Calculated properties

Crystal  Symmetry  Case  Method  Remark  Result
the gas-phase dissociation C6H5F → Ph + F  -  parent molecule: fluorobenzene  B2GP-PLYP-D3(BJ)//ωB97X-D3(BJ)  not checked against measurements  bond dissociation energy at 0 K 5.41 eV
the reaction MoH2Cp2* → MoH2(cyclo[CCHCHCHCH])(Cp)* + H* on Mo(110) precovered with 4.6 H per nm²  -  1.75 nm² cell  rev-vdW-DF2  this method missed its lab check on clean surfaces' barriers; the clean surface's value is doubtful  energy of the transition state less that on the clean surface, both relative to the gas 0.11 eV
otherwise bare Si(001)-2×1  -  band of the bend of GeH bonded to three Si (2 modes per cell) at the reacting site before the step Cl* + H* → HCl(g) (at neighbouring atoms of two dimers in one row (Ge-Cl and Ge-H)), 2.4 nm² per periodic cell  rev-vdW-DF2  -  harmonic wavenumber (intensity-weighted mean) 528 cm-1
β-Ga2O3  C2/m  vacancy of Ga, on the Ga site with 4 O neighbours at a mean 1.84 Å, net spin 1 μB at charge 0 and 2 μB at charge -1, in a metastable form at charge 0  r2SCAN  one charge is never the lowest (negative U); may be a broken-symmetry spin state; such barriers missed their lab check, and real ones can be far lower  classical capture barrier from the configuration-coordinate curves (electron capture at charge 0) 1.25 eV
α-cristobalite SiO2(101) with 4.9 Q³ silanols/nm²  -  C atom (in C6H17HfN2; bonded to 3 H and N; 3.9 Å above the adsorbate-free surface's top heavy atom) of the adsorbed product of the step O-Hf(NEtMe)3* + H2 → O-HfH(NEtMe)2* + HNEtMe (earlier: Hf(NEtMe)4 binds at O-H and loses NEtMe as HNEtMe), surface concentration Γ = 0.61 nm⁻²  PBEsol ΔSCF on r²SCAN+rVV10 geometries  its lab check passed, but had no case like this; the product may have lower forms  core-level C 1s binding energy (from the vacuum level of the adsorbate-free surface, calibrated to one measured line) 290.67 eV
HfZrO4  Pc  interstitial N, polar orthorhombic phase, Hf and Zr in alternate (001) planes, charge +2, spin 1/2, about C1 symmetry, nucleus: O with 1 N at 1.31 Å, 2 Hf at 2.17 to 2.29 Å and 1 Zr at 2.74 Å, 1.31 Å from the atom with the most spin  HSE06  -  principal ¹⁷O hyperfine value (smallest in size) 16.8 MHz; principal ¹⁷O hyperfine value (middle in size) 19.0 MHz; principal ¹⁷O hyperfine value (largest in size) -89.7 MHz; core-polarization part of the isotropic ¹⁷O hyperfine coupling 27.7 MHz
uncharged aqueous species [Ta(C4H5NO4)(OH)3]  -  octahedral, singlet, ligand bound by 1 amine N and 2 carboxyl O; ligand, in any protonation state: iminodiacetate  ωB97M-V/SMD//B3LYP-D4 with 12 explicit outer waters  -  total intrinsic atomic orbital charge on the outer waters 0.09 e
gas-phase electron-impact dissociative ionization e + RuCl2(NH2) → RuCl2⁺ + NH2 + 2e  -  -  ωB97M-V//ωB97X-D3(BJ)  not checked against measurements  thermochemical threshold energy at 0 K 11.96 eV
clean monoclinic ZrO2(-111) surface  -  Hf atom (bonded to 3 N and 5 C, and to 2 O of the surface) of intact adsorbed HfCp(NMe2)3, surface concentration Γ = 0.75 nm⁻²  HSE06 ΔSCF on r²SCAN+rVV10 geometries  not checked against measurements; less sure for a transition metal in a compound  core-level Hf 4f7/2 binding-energy shift (relative to Hf bonded to 3 N and 5 C in gaseous HfCp(NMe2)3) 0.67 eV
gas-phase reaction InMe2Cl + HF → InMeFCl + CH4  -  -  ωB97M-V//PBE0-D3(BJ)  not checked against measurements  reaction enthalpy at 298 K -81.3 kJ/mol; Gibbs energy of reaction at 298 K and 1 bar -81 kJ/mol; Gibbs energy of reaction at 500 K and 1 bar -82 kJ/mol; Gibbs energy of reaction at 700 K and 1 bar -82 kJ/mol
bare W(110) slab  -  C atom (bonded to 3 H and C; one of 3 alike) of intact adsorbed (2,4-dimethylpentadienyl)(ethylcyclopentadienyl)ruthenium, surface concentration Γ = 0.88 nm⁻²  RPBE ΔSCF on r²SCAN+rVV10 geometries  its lab check passed, but had no case like this; partly dissociated, with a bond stretched by over 18%  core-level C 1s binding energy (from the Fermi level, calibrated to one measured line) 285.03 eV
RuCpEt(CO)2 adsorbed on β-Si3N4(0001) with 6.0 F and 6.0 NH per nm²  -  molecular adsorbate, areal density 0.67 nm⁻²  r²SCAN+rVV10  -  net Bader charge on the adsorbate 0.02 e; vacuum level shift on adsorption -0.38 eV
Sn_S defect in a free-standing 2H-MoS2 monolayer  -  -  HSE06  such sites, shapes and spins missed their lab check  net spin moment (charge +2) 0.0 μB; distance from the Sn atom to its nearest neighbour, S (charge +2) 2.80 Å; Bader charge of the Sn atom (charge +2) 0.88 e; net spin moment (charge +1) 1 μB; distance from the Sn atom to its nearest neighbour, Mo (charge +1) 3.05 Å; Bader charge of the Sn atom (charge +1) 0.72 e
zinc- and silicon-codoped wurtzite Al0.75Sc0.25N, with 2.08% and 2.08% of cation sites occupied, respectively  -  stress-free, Al34Sc12SiZnN48 SQS supercell, one configuration  PBEsol  not checked against measurements  lattice constant a 3.222 Å; lattice constant c 5.006 Å
zinc-blende InP  F-43m  Ta on In's site, charge +2, no free-carrier scattering, 1e20 defects/cm³  r²SCAN + T-matrix and Boltzmann transport  this method missed its lab check on dopants that give free carriers  mean phonon-defect scattering rate from the mass change alone (0.5 THz) 0.019 ns⁻¹; mean phonon-defect scattering rate from the mass change alone (1 THz) 0.55 ns⁻¹; mean phonon-defect scattering rate from the mass change alone (1.5 THz) 13 ns⁻¹; mean phonon-defect scattering rate from the mass change alone (2 THz) 20 ns⁻¹; mean phonon-defect scattering rate from the mass change alone (3 THz) 11 ns⁻¹
the gas-phase dissociative electron attachment e⁻ + Ge(CH2tBu)Cl3 → Ge(CH2tBu)Cl2 + Cl⁻  -  -  ωB97M-V//ωB97X-D3(BJ)  not checked against measurements  thermochemical threshold energy at 0 K 0.38 eV